DFT results

hexagonal GaInO3; r²SCANh; ε(0): 11.4